First-principles data

| compound | system | method | remark | result |
|---|---|---|---|---|
| polar orthorhombic (Pca21) Hf0.5Zr0.5O2 with Sn on 6.25% of the cation sites and uncompensated vacancies on 3.12% of the O sites | stress-free, one quasi-random Hf15Zr15Sn2O62 cell | DFT (PBEsol) | not checked against measurements | lattice constant a 5.263 Å; lattice constant b 5.020 Å; lattice constant c 5.076 Å |
| Ge:Al (Fd-3m, [Al] = 6.8×10²⁰ cm⁻³, 1.56% of Ge sites) | periodic array of neutral dopants, at the undoped r2SCAN lattice, no spin-orbit coupling, conduction band edge taken at L | HSE06 on r2SCAN geometries | this method missed its lab check | rise of the absorption edge (undoped host with as many holes in jellium) 0.588 eV; optical effective mass (undoped host with as many holes in jellium) 0.289 m_e; unscreened plasma energy (undoped host with as many holes in jellium) 1.80 eV |